DFT results

Task: estimate the PET-OMat-S (machine-learned potential) result for Cs2InBiBrCl5 (I4mm) (-2.25% uniaxial strain along [001]).
Answer: energy relative to the unstrained cell 1.659 meV/atom and uniaxial stress, positive in tension -0.648 GPa

Q: What does DFT (PBEsol) give for Au₃SbBi₂ (P3m1, trigonal)?
A: The calculated band gap is 0.00 eV.